DFT results

We ran DD-PBE0 on HSE06 geometries on a defect pair of boron-site aluminum and a nitrogen-on-boron antisite in h-BN (space group #194) (at the measured lattice, charge +1, spin 1/2, about C1 symmetry, nucleus: Al with 4 N at 1.74 to 2.04 Å, part of the defect, 2.75 Å from the atom with the most spin) (remark: the isotropic part lacks core polarization) and found that its isotropic ²⁷Al HFCC is 11.1 MHz and its ²⁷Al anisotropic hyperfine constant b (A∥ = a + 2b) is 1.77 MHz.

We ran DD-PBE0 on HSE06 geometries on aluminum-site ruthenium in AlN (charge -1, spin 1, about C3v symmetry, nucleus: Al with 4 N at 1.88 to 1.90 Å, 5.41 Å from the atom with the most spin, mean of 3 alike) (remark: the ground state is unsure; the isotropic part lacks core polarization) and found that its isotropic ²⁷Al HFCC is 0.96 MHz and its ²⁷Al anisotropic hyperfine constant b (A∥ = a + 2b) is 0.15 MHz.

When a defect pair of aluminum-site calcium and oxygen-site fluorine in α-Al₂O₃ (space group #167) (charge +1, spin 1/2, about C1 symmetry, nucleus: Al with 6 O at 1.80 to 2.17 Å, 2.17 Å from the atom with the most spin) is calculated with DD-PBE0 on HSE06 geometries (remark: the isotropic part lacks core polarization), the isotropic ²⁷Al HFCC is -26.1 MHz and the ²⁷Al anisotropic hyperfine constant b (A∥ = a + 2b) is 0.56 MHz.

We ran PBEsol on HSE06 geometries on a defect pair of hafnium-site aluminum and hydrogen at an interstitial site in HfZrO₄ (space group #7) (polar orthorhombic phase, Hf and Zr in alternate (001) planes, charge -1, spin 1/2, about C1 symmetry, nucleus: Al with 6 O at 1.88 to 2.04 Å, part of the defect, 3.96 Å from the atom with the most spin) (remark: this charge is never the stable one; the isotropic part lacks core polarization) and found that its isotropic ²⁷Al HFCC is 0.22 MHz and its ²⁷Al anisotropic hyperfine constant b (A∥ = a + 2b) is 0.13 MHz.

We ran r2SCAN on HSE06 geometries on Al on Hf's site next to Ta on Hf's site in monoclinic HfO2 (space group P21/c) (charge -1, spin 1/2, about C1 symmetry, nucleus: Al with 6 O at 1.85 to 2.10 Å, part of the defect, 3.76 Å from the atom with the most spin) (remark: the isotropic part lacks core polarization) and found that its isotropic ²⁷Al HFCC is 3.38 MHz and its ²⁷Al anisotropic hyperfine constant b (A∥ = a + 2b) is 0.45 MHz.

When a defect pair of silicon-site aluminum and oxygen-site nitrogen in hafnon (HfSiO₄) (charge +3, spin 1/2, about C1 symmetry, nucleus: Al with 4 O at 1.70 to 1.81 Å, part of the defect, 2.91 Å from the atom with the most spin) is calculated with r2SCAN on HSE06 geometries (remark: the isotropic part lacks core polarization), the isotropic ²⁷Al HFCC is -0.36 MHz and the ²⁷Al anisotropic hyperfine constant b (A∥ = a + 2b) is 0.69 MHz.

We ran PBEsol on HSE06 geometries on a defect pair of a substitutional aluminum dopant and a substitutional beryllium dopant in diamond (C) (charge 0, spin 1/2, about Cs symmetry, nucleus: Al with 6 C at 1.87 to 2.22 Å and 1 Be at 1.94 Å, part of the defect, 1.97 Å from the atom with the most spin) (remark: the isotropic part lacks core polarization) and found that its isotropic ²⁷Al HFCC is -23.9 MHz and its ²⁷Al anisotropic hyperfine constant b (A∥ = a + 2b) is 10.2 MHz.